DFT results

harmonic transition-state theory on rev-vdW-DF2 predicts that Mo(CH2CHCH2)(CO)(a) → Mo(CH2CHCH2)(a) + CO(a) on the molybdenum (111) surface (remark: this method missed its lab check on barriers; the saddle has no imaginary mode on a rigid slab) has a 200 °C forward rate constant, log10(k/s⁻¹) of 12.1, a 300 °C forward rate constant, log10(k/s⁻¹) of 12.3, a 400 °C forward rate constant, log10(k/s⁻¹) of 12.3 and a base-10 logarithm of the per-site reverse rate constant in s⁻¹ at 300 °C and unit coverages of 10.7.

HSE06 on r²SCAN geometries predicts that the recoil ejection of F from the surface of F-modified H-Si(111) (originally one H on each top Si, 2.6 F/nm² in place of H) (F recoil perpendicular to and away from the surface, outermost site, 1 F–Si surface bond, cell area 1.15 nm², 0 K) (remark: the same calculation in r2SCAN missed its lab check on differences between elements' cohesive energies) has a ΔE for removal of neutral F to infinity (all atoms frozen) of 5.69 eV.

PBEsol gives perovskite-structured BaTiO3 ((001) film at +2% biaxial strain, space group Amm2, pseudocubic axes a ≤ b, single domain at 0 K and fixed strain) (remark: the same calculation in r2SCAN+rVV10 missed its lab check; the cell is polar, so this may be a frozen ferroelectric's response) an out-of-plane εr between E = −1 and +1 MV/cm of 113, a P(1 MV/cm) − P(0) along the film normal of 9.87 μC cm⁻² and an energy density ∫E dP on charging to 1 MV/cm along the surface normal of 4.45 J/cm³.

ωB97M-V//r²SCAN+rVV10 gives aniline adsorbed on α-cristobalite SiO2(101) with 4.9 Si-CH3 per nm² (not dissociated, surface concentration 0.61E14 cm-2) (remark: not checked against measurements) an electronic adsorption energy ΔE_ads, exothermic negative of -0.58 eV.

a collision-limit estimate on CCSD(T)//PBE0-D3(BJ) with Lindemann falloff predicts that the gas-phase reaction SiHF3 → SiF3 + H (remark: not checked against measurements) has a log10 of the upper-bound first-order rate constant (s⁻¹) at 300 °C under 100 Pa of N2 of -23.1.

optB88-vdW//rev-vdW-DF2 predicts that the ε-TaN(10-11) surface reaction Ta(CH3O)2(NH)(ad) + H(ad) → Ta(CH3O)(NH)(ad) + CH3OH(ad) (N termination) (remark: the same calculation in rev-vdW-DF2 missed its lab check; the saddle is only one stage's, and another may be higher; DFT didn't follow the whole path) has an E_act vs. separately adsorbed reactants of 3.02 eV.

r²SCAN gives an O atom (bonded to 1 In, 2 Ga and 1 Zn; 3.23 Å from the defect) at interstitial H (charge +1; as a hydroxyl; nearest metals In at 2.3 Å, Zn at 2.4 Å, Zn at 2.4 Å, Ga at 2.7 Å and In at 2.8 Å) in amorphous InGaZnO4 (cooled at 3 K/ps) (remark: not checked against measurements; a learned potential made the glass; includes a lasting rearrangement of the glass; without the cell's charged background, about 0.2 eV higher per unit of positive charge; with the core hole its sign may differ) an O 1s binding energy shift without final-state effects, relative to the O average in the defect-free film of 0.06 eV and an O 1s binding energy shift in the initial-state approximation, relative to the same atom without the defect of 0.13 eV.

r²SCAN on r²SCAN+rVV10 geometries gives an F atom (in F3S; bonded to S; one of 3 alike) of reacted SF6 (split into F3S (on Ru) and 3 × F (on Ru)) on bare (0001)-oriented ruthenium surface (surface concentration Γ = 0.99 nm⁻²) (remark: other products may be lower) a Bader charge on F in the ground state of -0.67 e, a Bader charge of F with the core hole (hole charge included) of 0.01 e and an extra electrons in the adsorbate's Bader volumes with the core hole relative to the ground state (overestimate of charge transfer) of 0.79.

rev-vdW-DF2 gives the reaction MoCl5* + SiH3* → MoCl4* + SiH3Cl* on Si-terminated hexagonal MoSi2(10-11) (remark: this method puts whole depositions too far uphill; the surface itself rearranges) a reaction energy E_rxn, non-interacting separate adsorbates of 0.42 eV.

r²SCAN predicts that Si substituting for Be in bromellite (BeO) (in the q = +2 charge state) has an interatomic separation r(Si-O) for the 3 O atoms closest to Si of 1.63 Å, a longitudinal force constant ΦL(Si–O) for the 3 O atoms nearest to Si of 24.3 eV/Å², a separation between silicon and its 4th closest neighboring oxygen atom of 1.64 Å and a spring constant along the line from silicon to the 4th closest oxygen atom of 22.5 eV/Å².

r²SCAN+rVV10 predicts that an initially bare α-Al2O3(0001) slab carrying 10.2 adsorbed HBr per nm² (1.37 nm² surface cell) (remark: a rebuilt layer, which a real surface needn't reach) has a mean Bader charge of lifted surface Al bonded to 1 Br from the added atoms, before modification of 2.55 e, an average Bader atomic charge after the modification, for lifted surface Al bonded to 1 of the added Br of 2.60 e, a mean intact Al–O back-bond length prior to modification for a raised surface Al atom that binds 1 added Br of 1.687 Å and a mean interatomic distance r(Al–O) in the modified structure for intact back bonds of outward-displaced surface Al coordinated by 1 added Br of 1.895 Å.

rev-vdW-DF2 predicts that the reaction CH3C(O)2CHC(CH3)O* → CH3C(CH)O* + CH3C(O)O* on Rh(111) (remark: this method missed its lab check) has an Ea from the adsorbed reactant of 0.19 eV.

B2GP-PLYP-D3(BJ)//ωB97X-D3(BJ) gives gaseous Sn(NEtMe)⁻ (triplet, anion of: (ethylmethylamido)tin) (remark: the singlet is spin-contaminated, so the true gap is probably about twice this) a relative electronic energy of the singlet (triplet = 0) of 0.18 eV.

ωB97M-V/C-PCM//B3LYP-D4 predicts that the aqueous cleavage of the Si-O bond of SiF2-O in the ring SiF2O(SiH2O) (a cluster model of strained SiO2) by water (associative route in pure H₂O, 3 explicit waters in addition to the reactants) (remark: this method missed its lab check; rough, as its top isn't a saddle) has a Gibbs free energy barrier at 25 °C (largest rise from the reactants or any preceding minimum) of 30.0 kJ mol⁻¹ and a base-10 logarithm of the per-bond Eyring rate (s⁻¹) in neat water at 25 °C of 7.5.

rev-vdW-DF2//r²SCAN+rVV10 predicts that the reaction Ga* + 3 F* + 2 HCl(g) → Ga vacancy + GaFCl2(g) + 2 HF(g) at a top Ga atom (originally bonded to 3 F and 2 O) on fluorinated β-Ga2O3(010), θ(F) = 11.6 nm⁻² (1.37 nm² surface cell) (remark: r2SCAN+rVV10 missed its lab check on which materials etch; the surface is metastable, as it has a lower form) has an overall ΔE per removed atom of 3.21 eV.

LC-ωPBE-D3(BJ)/SMD//B3LYP-D4 predicts that Si–C bond cleavage in the SiC or SiCO cluster model Si(OH)3-CH2CH2SiH3 by OH⁻ in aqueous solution (3 extra explicit H2O, [etchant] = 1 M, associative pathway) (remark: this method missed its lab check) has a Gibbs free energy barrier at 25 °C (largest rise from the reactants or any preceding minimum) of 160.0 kJ mol⁻¹ and a base-10 logarithm of the per-bond Eyring rate in s⁻¹ at 25 °C and an etchant concentration of 1 mol L⁻¹ of -15.2.